Simulation summary

* Ru_1 on Ta(110): r2SCAN+rVV10 closest Ta separation at the diffusion saddle point (lowest-barrier hop) 2.36 angstrom, perpendicular height at the transition state for the most favourable hop, referenced to the clean surface's highest atom 1.78 angstrom, Bader partial charge at the lowest-barrier hop's transition state -0.91 e, magnitude of the adatom's Hirshfeld magnetic moment (spin only) at the easiest hop's transition state 0.00 μ_B